Task: estimate the r2SCAN+rVV10 result for CsSmMnSe3 [Cmcm] (absolute temperature 300 K).
Answer: frequency ω at which the normalized cumulative κL reaches 50% 42 cm⁻¹ and frequency ω at which the normalized cumulative κL reaches 90% 132 cm⁻¹